Crystal & Symmetry & Method & Total magnetic moment per atom [Bohr magnetons per atom] \\
\hline
Sc6Mg5In & Cmmm & r2SCAN & 0.00 \\
Ni₅Co₂Fe & Pbam & r2SCAN & 1.26 \\
LaCu2PuO2Te2 & P4mm & r2SCAN & 0.00 \\
IrCr₃Hf₂ & P6₃/mmc & r2SCAN & 0.26 \\
Fe₄YbSb₁₂ skutterudite & - & r2SCAN & 0.00 \\
Cs2MnTiS4 & Fddd & r2SCAN+rVV10 & 0.00 \\
CaLa4Mg5 & P4/mmm & r2SCAN & 0.01 \\
YTaSi & I4/mmm & r2SCAN & 0.00 \\
AgCuS₂O₈ & R-3 & r2SCAN+U & 0.17 \\
Mn₅Mo₂VB₂ & P4/mbm & r2SCAN & 0.58 \\
LaVSi & P4/nmm & r2SCAN & 0.00 \\
Cu₂ScY₃ & Pmc2₁ & r2SCAN & 0.00 \\
SbP₄O₁₂ & C2/c & r2SCAN & 0.00 \\
MnTlLiBr₆ & P312 & r2SCAN+U+rVV10 & 0.00 \\
Ni₄FeTi₅ & P4/mmm & r2SCAN & 0.00 \\
AgCeSrSe₃ & Cmcm & r2SCAN+rVV10 & 0.00 \\